Simulation summary

F diffusion along the coincidence interface of Rh(111) with bcc Ta(110) (6:5 coincidence cell, rotation angle 19.5°, Ta strained by -0.4% and -2.4%) was studied in RPBE (remark: the same calculation in r2SCAN missed its lab check; an idealized interface; metastable, as the host can rebuild around the defect), where its energy of the pair of substitutional F and a vacancy on Rh sites above the most stable state of F there equals 0.59 eV.